GGA-PBEsol predicts that ZnCaBa (space group #107) has a compression modulus of 20 GPa.
r2SCAN+D3(BJ)-ATM+SOC gives δ-hafnium mononitride (+2% biaxial (111) strain at constant perpendicular cell length) a (ρλ)_ab of 6.998 10⁻¹⁶ Ω m², a c-axis resistivity–mean free path product of 7.089 10⁻¹⁶ Ω m², an energy relative to the unstrained structure of 18.12 meV/atom and an average in-plane stress (tensile positive) of 12.05 GPa.
BLYP gives Be₃Ba₃AsP₂H₃ (space group #146) a mean atomic volume of 18.9 Å3/atom.
LDA predicts that AuCa₂O₂Br (space group #166) (remark: doubtful: it includes the strain energy of another functional's geometry) has an E_f of -2.31 eV/atom.
DD-RSH-CAM+SOC predicts that ZrTeHBr (space group #160) has a computed min. direct gap of 2.401 eV.
GGA-PBEsol gives Fe₃TiTaSc (space group #139) a polycrystalline longitudinal sound velocity of 5.899 km s⁻¹, a polycrystalline transverse sound velocity of 3.198 km s⁻¹ and a Debye temperature from elastic wave velocities of 445.9 K.
HSE predicts that GeSi3 (space group P-6m2) has a computed min. direct gap of 1.401 eV.
PET-OMat-S (machine-learned potential) gives CoPtIrTi (space group #47) a lowest optical-branch frequency at the BZ center (negative for an imaginary mode) of 111.2 1/cm.
r²SCAN predicts that Be3CdTe4 (space group Cm) has a polycrystalline longitudinal sound velocity of 4.170 km s⁻¹, a polycrystalline transverse sound velocity of 2.346 km s⁻¹ and a Debye temperature from elastic wave velocities of 263.4 K.
r²SCAN predicts that HgNaRb₂F₆ (space group #225) has a mass per unit volume of 4.997 g/cm^3, an average nearest-neighbor distance of 2.361 Å, a lattice parameter along the a axis of 8.776 Å and a mean distance d_avg of the 6 nearest atoms from the Hg site of 2.169 Å.
PBEsol+DMFT predicts that Zn₄FeMn (space group #123) (-0.8% uniaxial strain parallel to [100]) has a maximum dynamically screened moment of a d shell in the paramagnetic state of 3.141 μB and a largest instantaneous d-shell magnetic moment of 3.360 μB.
PET-OMAD-S+D3(BJ) (machine-learned potential) predicts that In3GaAsP3 (space group Pm) has a max. Γ phonon freq. (computed cell) of 355.5 1/cm and a ΔE_mix vs. Pmm2 In₃GaP₄ and Pmm2 In₃GaAs₄ of 2.351 meV/atom.
GGA-PBEsol predicts that AgCuSc₂ (space group #123) has a compression modulus of 94 GPa.
r2SCAN+SOC predicts that SrPt3P (space group I4mm) has a mean atomic volume of 18.2 Å3/atom.
r2SCAN+D4 predicts that Mg4P6Sb12S (space group I-43m) has a D(E) averaged from about 0.4 eV below to about 0.4 eV above EF of 0.301 states/eV per atom.
HSE predicts that V₆Pb₂BaO₁₈ (space group #5) has a mean atomic volume of 15.4 Å3/atom.
HSE predicts that AuCa₂As (space group #225) has a computed Eg of 0.37 eV.
CHGNet 0.3.0 (machine-learned potential) predicts that Al₂Mn₅ (space group #12) (at p = 6 GPa) has a lowest optical-branch frequency at the BZ center (negative for an imaginary mode) of 110.5 1/cm.
GGA-PBEsol gives GaIr₃Lu₂ (space group #166) a lowest optical-branch frequency at the BZ center (negative for an imaginary mode) of 44.20 1/cm, a phonon resistivity ρph perpendicular to c at T = 300 K of 51.82 μΩ cm, an e-ph resistivity at 300 K (I ∥ c) of 19.01 μΩ cm, an e-ph coupling constant of 0.509 and a conduction-electron mean free path at 300 K of 4.294 nm.
HSE predicts that Cs2AgTaSe4 (space group Fddd) (-1% uniaxial strain along [010]) has a computed min. direct gap of 3.104 eV.
rVV10 gives sodium hexabromoplatinate (space group #148) an effective mass of electrons of 1.76 m_0.
r²SCAN gives Pt₃Pd₃Ta₄ (space group #65) a D(E) averaged from about 0.4 eV below to about 0.4 eV above EF of 0.638 states/eV per atom, a max. Γ phonon freq. (computed cell) of 197.9 1/cm and a ΔE_mix vs. I4/mmm Ta₂Pd₃ and I4/mmm Ta₂Pt₃ of -10.69 meV/atom.
r2SCAN+rVV10 gives Ba₄S₃O (space group #12) an effective mass of electrons of 0.58 m_0.
HSE06+D3(BJ) gives sulfuric anhydride (space group #14) (under biaxial strain of +3% in the (010) plane) (remark: without LO-TO splitting) a highest-frequency Γ mode without LO–TO splitting of 1560 1/cm.